Computed values

r2SCAN+rVV10 gives the reaction Si-CH3 + H2 → Si-H + CH4 of one molecule with one Si-CH3 bond in amorphous porous organosilicate (SiCOH) with a 2:3 molar ratio of methyl groups to silicon (Si$_{27}$C$_{18}$O$_{45}$H$_{54}$ structural model) (pre-reactive complex, one typical scissile bond (1.84 Å), attack at Si bearing 3 O and 1 C, leaving-group C attached to 3 H and 1 Si at 111°, 111° and 112° to the scissile bond) (remark: the glass is a bond-switching model) a d(Si–C) between the attacked and leaving atoms of 1.84 Å, an internuclear distance r between the target silicon and the molecule's hydrogen atom that attacks it of 5.47 Å, a r(attacking H···transferred H) of 0.74 Å and a distance between the leaving-group carbon and the transferring hydrogen of 4.26 Å.